Simulation summary

At the HSE06+BSE level, Sr2MgO2I2 (space group No. 12) (biaxially strained by +2% in the (001) plane, cell otherwise fixed) shows a refractive index at 589 nm with excitons of 2.175.
At the G0W0+BSE level, Ca2B2SiO7 (space group No. 113) shows a refractive index at 589 nm with excitons of 1.759.